| crystal | space group | case | functional | remark | result |
|---|---|---|---|---|---|
| SiSe2 | P-4m2 | sheet, 1 layer | rSCAN | - | ionisation energy 5.12 eV |
| orthorhombic Pd$_5$CuSn$_2$ | Pbam, orthorhombic | neutral Pd vacancy (site 2 of 3), 32-atom supercell | hybrid DFT (HSE06) | - | density of states within about 0.4 eV of the Fermi energy 0.290 states/eV per atom |
| tetragonal VMn$_2$Al$_5$ | I4/mmm, tetragonal | neutral Al vacancy (next to 8 Al and 4 V), 32-atom supercell | DFT (r2SCAN) | doubtful | mean radial shift ⟨Δr⟩ of the defect's first neighbours (negative if inward) -0.023 Å; maximum change in position of a host atom 0.077 Å |
| cubic strontium aluminum niobate | Fm$\bar{3}$m, cubic | Mo-on-Al substitution, 1-in-4 replacement | DFT-LDA | doubtful: it includes the strain energy of another functional's geometry | substitution energy 4.67 eV |